Computed values

* Si dangling bond with N_3 back-bonding and an added H, near the Si3N4/GaN interface on the polar faces, 1.0 Å into amorphous Si3N4 from interface 2 (N face, (000-1), of GaN): HSE06 (remark: one site in one model; a lower structure may be missing; not checked against measurements) binding energy of H relative to an interstitial H 1.8 Å into the amorphous Si3N4, EF at the conduction-band minimum of GaN (positive = bound) 1.35 eV